Calculated properties

Task: estimate the AM05 result for hexagonal close-packed Cd (ε_biax = -2% in the (0001) plane).
Answer: density of states within about 0.2 eV of the Fermi level 0.199 states/eV per atom and mean Fermi velocity 14.58 10⁵ m/s

Task: estimate the DFT-PBE result for Sr2GaTaO6 in Fm-3m.
Answer: mean electron effective mass 1.14 m_e